First-principles data

ωB97M-V//ωB97X-D3(BJ) run on gas-phase dissociative ionization e⁻ + GaCl2(NEtMe) → GaCl2⁺ + NEtMe + 2 e⁻ (remark: not checked against measurements) finished: reaction threshold energy from thermochemistry at 0 K = 11.23 eV
r2SCAN-D4//ωB97X-D3(BJ) run on gas-phase reaction e + Bi(NH₂)₃ → NH₂⁺ + Bi(NH₂)₂ + 2e (remark: not checked against measurements) finished: reaction threshold energy from thermochemistry at 0 K = 13.44 eV
CCSD(T)//ωB97X-D3(BJ) run on the gas-phase dissociative ionization e⁻ + InCl3(PH3) → InCl2(PH3) + Cl⁺ + 2 e⁻ (remark: not checked against measurements) finished: reaction threshold energy from thermochemistry at 0 K = 16.84 eV
PBE0-D3(BJ)//ωB97X-D3(BJ) run on dissociative electron capture by gaseous PCl₂ to give PCl + Cl⁻ (remark: not checked against measurements) finished: reaction threshold energy from thermochemistry at 0 K = -0.15 eV
CCSD(T)//ωB97X-D3(BJ) run on dissociative electron capture by gaseous CClBr₂ to give CClBr + Br⁻ (remark: not checked against measurements) finished: reaction threshold energy from thermochemistry at 0 K = -1.10 eV
PBE0-D3(BJ)//ωB97X-D3(BJ) run on dissociative attachment of a free electron to an isolated HF molecule producing F and H⁻ (remark: not checked against measurements) finished: reaction threshold energy from thermochemistry at 0 K = 5.04 eV
r2SCAN-D4//ωB97X-D3(BJ) run on gas-phase dissociative electron attachment e⁻ + B(allyl)Cl2 → B(allyl)Cl + Cl⁻ (remark: not checked against measurements) finished: reaction threshold energy from thermochemistry at 0 K = 0.75 eV
CCSD(T)//ωB97X-D3(BJ) run on the gas-phase dissociative ionization e⁻ + Si(allyl)Cl3 → SiCl3⁺ + allyl + 2 e⁻ (remark: not checked against measurements) finished: reaction threshold energy from thermochemistry at 0 K = 11.19 eV
r2SCAN-D4//ωB97X-D3(BJ) run on gas-phase electron-impact dissociative ionization e + MoOCl₂ → MoOCl⁺ + Cl + 2e (remark: not checked against measurements) finished: reaction threshold energy from thermochemistry at 0 K = 12.82 eV
r2SCAN-D4//ωB97X-D3(BJ) run on ion-pair production in the gas phase (e + MoCl₃Br → MoCl₂Br⁺ + Cl⁻ + e) (remark: not checked against measurements) finished: reaction threshold energy from thermochemistry at 0 K = 8.76 eV
r2SCAN-D4//ωB97X-D3(BJ) run on gas-phase dissociative electron attachment e⁻ + Hf(iPr)Cl3 → HfCl3 + iPr⁻ (remark: not checked against measurements) finished: reaction threshold energy from thermochemistry at 0 K = 3.23 eV
r2SCAN-D4//ωB97X-D3(BJ) run on the gas-phase dissociative ionization e⁻ + RhMeF → RhF + CH3⁺ + 2 e⁻ (remark: not checked against measurements; an electronic state is unsure) finished: reaction threshold energy from thermochemistry at 0 K = 12.43 eV